Computed values

FrI6U (No. 5) was studied in HSE06, where its sizes of the largest moments within atomic spheres (U) equals 1.39 μB.
Within r²SCAN+rVV10, NS3Te3Y8 (No. 166) is found to have a resistivity times mean free path along worst axis of 139 ×10⁻¹⁶ Ω m².
ThNpS2 (R-3m) was studied in r²SCAN, where its volume equals 22.8 Å³ per atom.
AgDyTe2 (No. 113) was studied in r²SCAN+rVV10 (remark: 4f levels left out), where its energy above hull equals 0.0 meV/atom, its density equals 7.52 g/cm³ and its formation energy with spin-orbit coupling equals -1.064 eV/atom. As measured, it has a density of 7.5 g/cm³ (tetragonal, AgGdTe2 type, X-ray).
Within r²SCAN+U+rVV10, Br8Fe2K (No. 12) is found to have an electron mass within layers of 7.8 m_e, an electron density of states mass of 8.6 m_e, an effective density of conduction states at 300 K of 6.4e+20 per cm³, a distance to the next conduction band of its spin of 1.22 eV, a hole mass of 2.9 m_e and a hole mass within layers of 18 m_e.
Within r²SCAN+U, CrFe2O5 (No. 63) is found to have an electron mass (along a) of 9.1 m_e, an electron mass (along c) of 19 m_e and an electron mass (along b) of 33 m_e.
Within r²SCAN, Ni2Rh6Zn (No. 15) is found to have a volume of 13.1 Å³ per atom.
Within r²SCAN, Ti6RhIr (Cmmm) is found to have a reflectance (450 nm) of 48 %, a reflectance (550 nm) of 59 %, a reflectance (633 nm) of 61 % and a reflectance (650 nm) of 61 %.
BaCdCrH6 (No. 187) was studied in r²SCAN, where its magnetisation equals 0.28 T and its spin polarisation at Fermi level equals 0.0 %.
CeI4Sc (No. 10) was studied in HSE06, where its calculated band gap equals 0.00 eV.
Within r²SCAN+rVV10, NpRb2Se6Y2 (No. 12) is found to have a mean electron mass of 6.10 electron masses.
ordered LiBr0.5Cl0.5 (No. 115) was studied in r²SCAN, where its calculated band gap equals 5.86 eV.
AgF6Hg2Tc (No. 10) was studied in r²SCAN, where its site moments (Tc) equals 1.64 μB.
Pd3Y2 (No. 64) was studied in r²SCAN, where its mean Bader basin volume (Y) equals 16.1 Å³ and its mean Bader basin volume (Pd) equals 23.7 Å³.
Co13Ga9 (No. 12) was studied in r²SCAN, where its energy of formation equals -0.11 eV per atom.
Within r²SCAN, NdRuSi3 (I4mm) is found to have a volume of 17.6 Å³ per atom.
Within r²SCAN, GeRhZr (No. 189) is found to have a field gradient Vzz (Zr) of -3.39 ×10²¹ V/m², a field gradient's asymmetry (Zr) of 0.53, a quadrupole coupling size (Zr) of 14.4 MHz, a highest NQR line (Zr) of 4.12 MHz, a field gradient Vzz (Ge) of 3.27 ×10²¹ V/m² and a field gradient's asymmetry (Ge) of 0.68.
As2LaNi2Zr (No. 164) was studied in r²SCAN, where its highest NQR line (As) equals 0.676 MHz.
Within r²SCAN with spin–orbit coupling, AgCdCl5Cs2 (No. 36) is found to have a r2SCAN gap with the coupling of 2.88 eV.
Within r²SCAN, C2CuO6Sr (No. 2) is found to have an elastic constant (C24) of 22.3 GPa, an elastic constant (C25) of 16.7 GPa, an elastic constant (C26) of 14.6 GPa, an elastic constant (C34) of 18.4 GPa, an elastic constant (C35) of 9.6 GPa and an elastic constant (C36) of 6.3 GPa.
Within r²SCAN, CuFeGa2Pt4 (No. 123) is found to have a reflectance (450 nm) of 46 %, a reflectance (550 nm) of 55 %, a reflectance (633 nm) of 55 % and a reflectance (650 nm) of 56 %.
Within r²SCAN+rVV10, C14H14N2O (No. 2) is found to have an elastic constant (C24) of -2.1 GPa, an elastic constant (C25) of -0.3 GPa, an elastic constant (C26) of -9.2 GPa, an elastic constant (C34) of 1.2 GPa, an elastic constant (C35) of -0.8 GPa and an elastic constant (C36) of -1.4 GPa.
InNa3Pu3Se8 (No. 166) was studied in r²SCAN+rVV10, where its nearest neighbours (In–Se) equals 2.80 Å, its nearest neighbours (Pu–Se) equals 2.88 Å and its nearest neighbours (Na–Se) equals 2.99 Å.
Within r²SCAN, InMg (No. 12) is found to have a permittivity at 633 nm (ε1) of -35 and a permittivity at 633 nm (ε2) of 25.